Computed values

Task: estimate the HSE06 result for KAuH3 (I4/mmm).
Answer: theoretical widest gap near the Fermi level 1.633 eV and theoretical gap between filled and empty levels 1.633 eV

Task: estimate the RS-DDH result for Cd on the Ag site in Ag3VS3Se (R3m) (1 in 12).
Answer: theoretical widest gap near the Fermi level 1.777 eV, theoretical gap between filled and empty levels 1.777 eV, net spin moment of the cell 1 μB and largest spin moment on one atom 0.996 μB

Q: What does AM05 give for Mn on the Cd site (next to 3 S and 3 Se) in PbCd4S3Se2 (C2/m) (1 in 12)?
A: The theoretical widest gap near the Fermi level is 0.321 eV and the theoretical gap between filled and empty levels is 0.321 eV.

Task: estimate the PBEsol+SOC result for a neutral missing Br atom in BaH2O7Br2 (C2/c) (24-atom cell) (remark: doubtful).
Answer: theoretical widest gap near the Fermi level 1.596 eV

Task: estimate the r2SCAN result for a two-dimensional structure of HfZrTiS6.
Answer: theoretical widest gap near the Fermi level 0.954 eV and theoretical gap between filled and empty levels 0.954 eV

Task: estimate the HSE06 result for BaTaRhO6 (P312).
Answer: theoretical widest gap near the Fermi level 1.472 eV, theoretical gap between filled and empty levels 0.965 eV and largest spin moment on one atom 1.113 μB

Task: estimate the HSE06 result for Pd substituting for Ga in Ga2Se2Te (I41md) (1 in 12).
Answer: theoretical widest gap near the Fermi level 1.276 eV, theoretical gap between filled and empty levels 0.545 eV, net spin moment of the cell 1 μB and largest spin moment on one atom 0.335 μB

Task: estimate the HISS result for Ge on the Mg site in karrooite (magnesium dititanate) (1 in 6).
Answer: theoretical widest gap near the Fermi level 3.389 eV and theoretical gap between filled and empty levels 1.847 eV
Measurements on undoped MgTi2O5 (pseudobrookite, Cmcm) find a band gap of 3.4 eV.

Q: What does SG4 give for Sn on the Sb site (next to 4 Al) in GaAl4As2Sb3 (Cm) (1 in 18)?
A: The theoretical widest gap near the Fermi level is 0.463 eV and the theoretical gap between filled and empty levels is 0.000 eV.

Q: What does DD-r2SCANH give for Ga2Al2BN5 (Imm2)?
A: The theoretical widest gap near the Fermi level is 5.015 eV and the theoretical gap between filled and empty levels is 5.015 eV.

Task: estimate the vdW-DF2 result for Rb3LaCl6 (R-3).
Answer: theoretical widest gap near the Fermi level 4.620 eV and theoretical gap between filled and empty levels 4.620 eV

Task: estimate the HSE06 result for Si on the O site (3-fold site) in monoclinic zirconia (1 in 16).
Answer: theoretical widest gap near the Fermi level 2.397 eV and theoretical gap between filled and empty levels 1.782 eV
In experiments on undoped ZrO2 (monoclinic, P21/c), the band gap is 5.83 eV (direct).